{"compound": "TiSeHI", "space_group": "R3m", "method": "r2SCAN+D3(BJ)", "mean electron effective mass [electron masses]": 1.08}